formula; case; theory; remark; result
Si(111)-H surface; "reaction GeH4(g) + H* → GeH3* + H2(g) (exchange with a surface group; the molecule's Ge atom gives one of its own H atoms to the leaving group, and takes the surface's) at a surface Si atom, 1.15 nm² cell"; ωB97M-V//r²SCAN+rVV10; not checked against measurements; "adsorption energy before reaction (negative if bound) -0.17 eV; ΔE_rxn from the separated reactants to the separated products -0.29 eV; reaction energy excluding product desorption (separated reactants to adsorbed products) -0.33 eV; energy cost of desorbing the gaseous product from the surface 0.04 eV"
(101) surface of α-cristobalite SiO2 with a single-silanol density of 4.9 nm⁻²; "etch step (*O)3TiF + H2O(g) → (*O)2TiF(OH)···*OH (H2O adding across the Ti-O back bond; Ti in place of the reacting Si atom), 1.63 nm² cell"; HSE06-D3(BJ)//r²SCAN+rVV10 with a CCSD(T) cluster correction; not checked against measurements; "reactant adsorption energy (negative if bound) -0.66 eV; ΔE_rxn from isolated reactants to product -0.11 eV"